Computed values

Task: estimate the HSE06 hybrid DFT result for GaZnCuSe3 [Cm].
Answer: computed direct band gap 1.16 eV, computed fundamental gap including spin–orbit effects 1.13 eV, density 5.35 g/cm3 and energy relative to the most stable decomposition products 15 meV/atom